With r2SCAN+rVV10, we obtain for the etch step (*Si)(*SiH)2Si• + HCl(g) → (*Si)(*SiH)2SiCl + H(g) (the dangling bond taking Cl from HCl) on H-terminated Si(110) (one H per surface Si atom) (1.25 nm² cell) (remark: its k-points omit Γ, so the gap may be too wide) an energy of the highest occupied state of the initial slab, referenced to vacuum of -5.07 eV, an energy of the lowest unoccupied state of the initial slab, referenced to vacuum of -3.86 eV, a vacuum-aligned highest occupied level of the product slab, free of gaseous products of -5.47 eV and a lowest unoccupied energy level of the slab relative to vacuum after the reaction step and removal of any gaseous product of -3.39 eV.

Calculations on the reactant complex of the gas-phase ligand exchange VOCl3 + AlI3 → VOCl2I + AlClI2 (singlet) with r2SCAN-D4//ωB97X-D3(BJ) (remark: not checked against measurements) yield a H − H(separated reactants) at 298 K of -67.6 kJ/mol.